compound, symmetry, theory, bandwidth of hyperbolic dispersion [eV], average interband ε₂ between 800 and 2500 nm
Sc-Ir-Zn compound Sc6Ir5Zn, "Immm, #71", r2SCAN meta-GGA, 0.00, 57
Ca-Mg-Ga compound CaMg3Ga, "P21/m, #11", r2SCAN meta-GGA, 0.00, 38
ScZrPt2, Cmcm, r2SCAN meta-GGA, 0.00, 38
La-Mg-Zn compound La3MgZn2, "P4/mmm, #123", r2SCAN meta-GGA, 0.00, 36
Y8PtGa2, C2/m, r2SCAN meta-GGA, 0.00, 36
Sr-Pd-Zn compound Sr4Pd3Zn, "Pmm2, #25", r2SCAN meta-GGA, 0.00, 23
CaRh3GaSn, P-6m2, r2SCAN meta-GGA, 0.00, 31
Sc-Zr-Rh compound ScZr2Rh3, "P4/mmm, #123", r2SCAN meta-GGA, 0.00, 26
LaRhGa4, Cmcm, r2SCAN meta-GGA, 0.00, 46
La-Sc-Pd compound LaSc2Pd2, "I4/mmm, #139", r2SCAN meta-GGA, 0.00, 38
Mg-Pd-Zn-Ga compound Mg3Pd2Zn2Ga4, "P-3m1, #164", r2SCAN meta-GGA, 0.00, 45
SrAu3Ga4, P4/mmm, r2SCAN meta-GGA, 0.00, 38